We ran HSE06 on a V_O + NH complex near the a-ZrO2/a-Al2O3 interface (a-Al2O3 side of interface 1, d = 0.1 Å) (remark: one site in one model; not checked against measurements) and found that its E_bind (>0 = bound) relative to free NH•, charge +1 before and after is 4.28 eV, its E_bind (>0 = bound) relative to free NH•, charge 0 before and after is 6.82 eV and its energy gained on binding a free NH radical with the Fermi level at the bottom of the amorphous ZrO2 conduction band is 6.41 eV.

We ran HISS on a V_O + NH complex near the a-SiO2/a-InGaZnO4 interface (a-InGaZnO4 side of interface 1, d = 2.2 Å) (remark: one site in one model; not checked against measurements) and found that its E_bind (>0 = bound) relative to free NH•, charge +1 before and after is 3.64 eV, its E_bind (>0 = bound) relative to free NH•, charge 0 before and after is 4.77 eV and its energy gained on binding a free NH radical with the Fermi level at the bottom of the amorphous InGaZnO4 conduction band is 4.77 eV.